r2SCAN meta-GGA gives Ni$_8$Ge$_2$P [Immm] a worst-axis ρ$_{0λ}$ of 18.2 ×10⁻¹⁶ Ω m².

r2SCAN+U+rVV10 gives NaAg2MnBr6 [R3] a worst-axis ρ$_{0λ}$ of 46.7 ×10⁻¹⁶ Ω m² and a spin polarization of the current of 19 %.

r2SCAN meta-GGA predicts that Zr2MnAl3 [R-3m] has a worst-axis ρ$_{0λ}$ of 32.4 ×10⁻¹⁶ Ω m².

r2SCAN meta-GGA predicts that Sc2HfZn8 [C2/m] has a worst-axis ρ$_{0λ}$ of 23.0 ×10⁻¹⁶ Ω m².